When Fr4HgAsP (space group P21/m, monoclinic) is calculated with r2SCAN+D4+SOC (remark: doubtful: it includes the strain energy of another functional's geometry), the formation energy is -0.49 eV/atom.